We ran DFT (r2SCAN) on Hf<sub>6</sub>PdAu (Pm-3, #200) and found that its formation energy is -0.27 eV per atom.

We ran DFT (PBEsol) on Ni<sub>10</sub>In<sub>6</sub>PbGe<sub>10</sub> (Amm2, #38) and found that its formation energy is -0.23 eV per atom.

We ran r²SCAN+rVV10 on AgAlPo<sub>2</sub> (I-42d, #122) and found that its formation energy is -0.14 eV per atom.

We ran DFT (r2SCAN) on NaSrP (F-43m, #216) and found that its formation energy is -0.97 eV per atom.

We ran r²SCAN+rVV10 on Na3Pr2YO6 (C2/m) and found that its formation energy is -2.92 eV per atom.

We ran DFT (r2SCAN) on Sc<sub>4</sub>CoRu<sub>3</sub> (I4/mmm, #139) and found that its formation energy is -0.50 eV per atom.

We ran DFT (r2SCAN) on RuZnAl2 (Fm-3m) and found that its formation energy is -0.30 eV per atom.

We ran DFT (r2SCAN) on Ga<sub>12</sub>O<sub>17</sub> (P-1, #2) and found that its formation energy is -2.02 eV per atom.